- wurtzite GaN [P63mc], Li on Ga's site next to Mn on Ga's site, charge 0, spin 1, about Cs symmetry, nucleus: Ga with 4 N at 1.92 to 2.00 Å, 3.18 Å from the atom with the most spin, mean of 2 alike: r2SCAN on HSE06 geometries (remark: the isotropic part lacks core polarization; in a test radical the isotropic part was over 25% off the all-electron value) isotropic ⁶⁹Ga hyperfine coupling a 36.5 MHz, axial ⁶⁹Ga hyperfine coupling b (A∥ = a + 2b) 2.55 MHz